First-principles data

| Crystal | System | Method | Remark | non-dissociative adsorption energy (negative if bound) [eV] |
|---|---|---|---|---|
| bare W(110) | tricarbonyl(trimethylenemethane)ruthenium adsorbed on a full inhibitor layer of butanethiol (bound by BuSH → C4H9* + S* + ½ H2; 2.7 per nm²), less one molecule per cell,, 1.48 nm² cell | optB88-vdW//r2SCAN+rVV10 | not checked against measurements; the inhibitors move aside, over an unknown barrier | -3.47 |
| a-MoO₃ with 4.1 OH/nm² (Mo native oxide model) | 3-hexyne adsorbed, in-plane cell area 1.46 nm² | rev-vdW-DF2//r2SCAN+rVV10 | not checked against measurements; one patch of a glass that a learned potential made | -0.50 |
| bare molybdenum(110) | MoCl5 adsorbed on a full inhibitor layer of p-toluidine (bound by toluidine → C7H8N* + ½ H2; 2.0 per nm²), in-plane cell area 1.54 nm² | optB88-vdW//r2SCAN+rVV10 | not checked against measurements; the adsorbed precursor is ionized, so this holds only at about one per cell | -2.83 |
| 1 ML H(fcc)/Ru(0001) | aniline adsorbed, in-plane cell area 1.01 nm² | rev-vdW-DF2//r2SCAN+rVV10 | not checked against measurements | -0.68 |
| dried a-SiO₂ with strained, exposed Si sites and 1.4 free OH/nm² | (cyclopentadienyl)tris(dimethylamido)hafnium adsorbed, in-plane cell area 1.45 nm² | HSE06-D3(BJ)//r2SCAN+rVV10 | not checked against measurements; one patch of a glass that a learned potential made; the adsorbed molecule has a nearly broken bond; the slab has a lower form | -3.62 |
| bare TiN(100) | bis(ethylcyclopentadienyl)ruthenium adsorbed on a full inhibitor layer of trimethoxy(phenyl)silane (bound by SiPh(OMe)3 → SiC8H11O2* + CH3O*; 1.1 per nm²), 1.78 nm² cell | r2SCAN+rVV10 | not checked against measurements | -1.04 |
| bare copper(111) | (cyclopentadienyl)tris(dimethylamido)hafnium adsorbed on a full inhibitor layer of pyridine (bound by pyridine → C5H4N* + ½ H2; 4.7 per nm²), in-plane cell area 1.48 nm² | r2SCAN+rVV10 | not checked against measurements | -0.65 |
| amorphous Si₃N₄ film surface with NH₂ and NH site densities of 4.3 and 4.3 nm⁻², respectively | HfCl4 adsorbed on a full inhibitor layer of 2,2,6,6-tetramethyl-3,5-heptanedione (enol) (bound by Hthd + NH2* → C11H19O2* + NH3; 1.7 per nm²), in-plane cell area 1.16 nm² | r2SCAN+rVV10 | not checked against measurements; one patch of a glass that a learned potential made; the slab has a lower form | -0.42 |
| amorphous Al₂O₃ surface bearing 7.2 OH groups per nm² | MoO2Cl2 adsorbed on a full inhibitor layer of pivalic acid (bound by tBuCOOH + OH* → C5H9O2* + H2O; 3.6 per nm²), less one molecule per cell,, in-plane cell area 1.11 nm² | ωB97M-V//r2SCAN+rVV10 | not checked against measurements; one patch of a glass that a learned potential made; the slab has a lower form | -1.08 |
| amorphous HfO₂ surface bearing 6.7 OH groups per nm² | tricarbonyl(trimethylenemethane)ruthenium adsorbed on a full inhibitor layer of acetic acid (bound by AcOH + OH* → C2H3O2* + H2O; 6.7 per nm²), less one molecule per cell,, in-plane cell area 1.19 nm² | HSE06-D3(BJ)//r2SCAN+rVV10 | not checked against measurements; one patch of a glass that a learned potential made | -0.56 |
| Si(100)-(2×1) surface with one OH and one H per dimer and all OH groups aligned on one side of the row | butanethiol adsorbed, in-plane cell area 1.18 nm² | ωB97M-V//r2SCAN+rVV10 | not checked against measurements | -0.65 |
| hydroxylated m-ZrO₂(1̄11), bridging OH coverage 4.5 nm⁻² | tricarbonyl(trimethylenemethane)ruthenium adsorbed on a full inhibitor layer of trimethoxy(propyl)silane (bound by Si(nPr)(OMe)3 + H* → SiC5H13O2* + CH4O; 2.3 per nm²), in-plane cell area 1.33 nm² | rev-vdW-DF2//r2SCAN+rVV10 | not checked against measurements; includes a rearrangement of the surface | -0.39 |
| bare C54-TiSi2(001) | MoOCl4 adsorbed, 1.57 nm² cell | RPBE//r2SCAN+rVV10 | not checked against measurements; a lower, reacted state exists; the slab has a lower form | -4.59 |
| model native oxide of Cu: Cu₂O(100), bridging OH coverage 5.6 per nm² | tetrakis(dimethylamido)hafnium adsorbed on a full inhibitor layer of ethanol (bound by EtOH + OH* → C2H5O* + H2O; 5.6 per nm²), less one molecule per cell,, in-plane cell area 1.43 nm² | rev-vdW-DF2//r2SCAN+rVV10 | not checked against measurements | -0.56 |